1. yttrium bismuth titanium oxide YBi₇Ti₆O₂₄ (P1): Meep, on r2SCAN with the gap of HSE06 zone efficiency of a planar lens at 633 nm 51 %